DFT results

Formula; Symmetry; Case; Theory; Result
Mn2CoIn; F-43m; under biaxial strain of +3.6% in the (001) plane; PBEsol+DMFT; "maximum PM-phase persistent d-shell moment 3.366 μB; largest instantaneous d-shell magnetic moment 3.565 μB"
C8H6P2O2Te4; P-1; pressurized to 1.5 GPa; HSE06+D3(BJ); atomic volume 14 Å³/atom
ordered Mg0.25Cd0.25Zn0.25Hg0.25Te; Pmm2; uniaxial strain ε = +1% along [010]; HSE06; calculated bandgap energy 1.5 eV
rhombohedral double perovskite Ba2BiTaO6; -; pressurized to 6 GPa; rSCAN; atomic volume 15 Å³/atom
B2NSb; -; sheet, +0.75% biaxial strain in its plane; LDA; valence band maximum below the vacuum level 4.8 eV
C4H12Br4FeP; F-43m; pressurized to 2 GPa; HISS; magnetic moment 0.2 Bohr magnetons per atom
FrKNaSb; P-3m1; same cell size and shape as FrRbNaSb; r²SCAN; "VRH shear modulus G 6.09 GPa; E_Hill 14.60 GPa; C11 24.11 GPa; C12 6.66 GPa; C13 5.31 GPa"
Mg4CuPdGe2; P-6m2; +1% uniaxial strain along [1-100]; PET-MAD-S 1.6 (machine-learned potential); "strain energy per atom 0.443 meV/atom; tension-positive uniaxial stress 0.849 GPa"